Q: What does r2SCAN+rVV10 give for CaAs2P (space group P-1)?
A: The formation energy is -0.7 eV per atom.

Q: What does DFT (r2SCAN) give for Ga8O5(BO4)(BO3)3 (space group #8)?
A: The formation energy is -2.2 eV per atom.

Task: estimate the DFT (r2SCAN) result for Ba4Ga3Si (space group #25).
Answer: formation energy -0.5 eV per atom

Q: What does DFT (r2SCAN) give for NbBeH (space group #63) (no spin)?
A: The formation energy is -0.4 eV per atom.

Q: What does DFT (r2SCAN) give for Sc3CS2 (space group #71)?
A: The formation energy is -1.7 eV per atom.

Task: estimate the r2SCAN+U+rVV10 result for chalcophanite (ZnMn3O7·3H2O).
Answer: formation energy -1.5 eV per atom

Q: What does DFT (r2SCAN) give for Co5Al6 (space group #164)?
A: The formation energy is -0.4 eV per atom.

Q: What does DFT (r2SCAN) give for Hf3Pt4Sb4 (space group #215)?
A: The formation energy is -0.9 eV per atom.